Calculated properties

When NaLiNb2O6 (R3, rhombohedral) is calculated with HSE06@PBE, the calculated band gap is 5.13 eV.